Calculated properties

compound  system  theory  remark  initial-state Ga 1s binding-energy shift (relative to its element's mean in the defect-free film) [eV]  initial-state Ga 1s binding-energy shift (relative to the same atom without the defect) [eV]
a-In-Ga-O (cation ratio In:Ga = 1:2)  Ga atom (bonded to 5 O; 3.99 Å from the defect) at an O vacancy holding one H (charge -1; as H on metal; the missing O was bonded to 4 In; nearest metals In at 2.0 Å, In at 2.1 Å, In at 2.2 Å, In at 2.8 Å and Ga at 3.3 Å)  r2SCAN  not checked against measurements; a learned potential made the glass; metals trap two of the electrons, and in HSE06 such forms are almost never as stable as charge +1; without the cell's charged background, about 0.2 eV higher per unit of positive charge; with the core hole its sign may differ  -0.09  -0.25
amorphous In-Ga-Zn-O (In:Ga:Zn = 1:3:6)  Ga atom (bonded to 4 O; 3.99 Å from the defect) at interstitial H (charge -1; as H on metal; nearest metals Ga at 1.6 Å, In at 2.4 Å, Zn at 2.9 Å, Ga at 2.9 Å and Ga at 3.0 Å)  r2SCAN  not checked against measurements; a learned potential made the glass; usually not the lowest form at this charge; without the cell's charged background, about 0.2 eV higher per unit of positive charge; with the core hole its sign may differ  -0.45  0.04
amorphous In-Ga-Zn-O (In:Ga:Zn = 3:1:2)  Ga atom (bonded to 4 O; 2.03 Å from the defect) at an O vacancy (charge 0; the missing O was bonded to 1 In, 2 Ga and 1 Zn; nearest metals In at 1.7 Å, Ga at 2.0 Å, Zn at 2.1 Å, Ga at 2.2 Å and In at 3.7 Å)  r2SCAN  not checked against measurements; a learned potential made the glass; it may ionize in a larger cell; with the core hole its sign may differ  0.12  0.33
a-InGaZnO4 (cooling rate 270 K/ps)  Ga atom (neighbours O at 1.85, 1.87 and 1.92 Å; H at 1.57 Å; nearest metal Zn at 3.04 Å; 1.57 Å from the defect) at an O vacancy holding two H (charge +2; as one H on metal and a hydroxyl; the missing O was bonded to 2 In and 1 Ga; nearest metals Ga at 1.8 Å, In at 2.4 Å, Zn at 2.9 Å, In at 3.0 Å and In at 3.7 Å)  r2SCAN  not checked against measurements; a learned potential made the glass; without the cell's charged background, about 0.2 eV higher per unit of positive charge; with the core hole its sign may differ  0.40  0.03
a-In-Ga-O (cation ratio In:Ga = 1:1)  Ga atom (bonded to 4 O; 1.69 Å from the defect) at an O vacancy (charge +2; the missing O was bonded to 1 In and 2 Ga; nearest metals Ga at 1.7 Å, Ga at 1.8 Å, In at 2.1 Å, Ga at 3.0 Å and Ga at 3.2 Å)  r2SCAN  not checked against measurements; a learned potential made the glass; without the cell's charged background, about 0.2 eV higher per unit of positive charge; with the core hole its sign may differ  -0.22  -0.23
a-Ga-Zn-O (cation ratio Ga:Zn = 1:1)  Ga atom (bonded to 4 O; 3.72 Å from the defect) at an O vacancy (charge +2; the missing O was bonded to 2 Ga and 2 Zn; nearest metals Ga at 1.8 Å, Ga at 2.4 Å, Zn at 2.5 Å, Zn at 2.8 Å and Zn at 2.8 Å)  r2SCAN  not checked against measurements; a learned potential made the glass; includes a lasting rearrangement of the glass; without the cell's charged background, about 0.2 eV higher per unit of positive charge; with the core hole its sign may differ  0.35  0.45
amorphous In-Ga-Zn oxide (In:Ga:Zn = 1:3:2)  Ga atom (bonded to 5 O; to 4 O without the defect; 3.47 Å from the defect) at an O vacancy holding one H (charge -1; as H on metal; the missing O was bonded to 2 In, 1 Ga and 1 Zn; nearest metals In at 2.0 Å, In at 2.2 Å, Ga at 2.2 Å, Zn at 2.3 Å and Ga at 3.5 Å)  r2SCAN  not checked against measurements; a learned potential made the glass; metals trap two of the electrons, and in HSE06 such forms are almost never as stable as charge +1; without the cell's charged background, about 0.2 eV higher per unit of positive charge; with the core hole its sign may differ  -0.12  -0.03
Ga2O3 in the amorphous state  Ga atom (bonded to 4 O and 1 H; to 5 O without the defect; 1.73 Å from the defect) at an O vacancy holding one H (charge +1; as H on metal; the missing O was bonded to 3 Ga; nearest metals Ga at 1.7 Å, Ga at 1.8 Å, Ga at 2.4 Å, Ga at 3.0 Å and Ga at 3.1 Å)  r2SCAN  not checked against measurements; a learned potential made the glass; includes a lasting rearrangement of the glass; without the cell's charged background, about 0.2 eV higher per unit of positive charge; with the core hole its sign may differ  -0.13  0.33